We ran HSE06 on barium chromium fluoride (BaCrF5) (P212121) and found that its calculated band gap is 5.87 eV. When TmPd5Si (P4/mmm) is calculated with r²SCAN (remark: 4f levels left out), the calculated band gap is 0.00 eV. When BaLa2F8 (C2/m) is calculated with r2SCAN+rVV10, the calculated band gap is 7.39 eV. We ran HSE06 on hexagonal GeSb4Te7 (P-3m1) and found that its calculated band gap is 0.38 eV. Experiment gives GeSb4Te7 (amorphous) an optical gap of 0.5 eV (film, optical transmission). We ran r²SCAN on the Sr-Cd-Al compound SrCdAl3 (I-4m2) and found that its calculated band gap is 0.00 eV. We ran HSE06 on ordered Cd0.6Zn0.4Te0.2Se0.8 (Imm2) and found that its calculated band gap is 1.25 eV. When Y2Ti3O9 (Pnma) is calculated with an optimally tuned hybrid with spin-orbit coupling, the calculated band gap is 4.16 eV. When scheelite-type SrMoO4 (I41/a) is calculated with HSE06, the calculated band gap is 5.23 eV.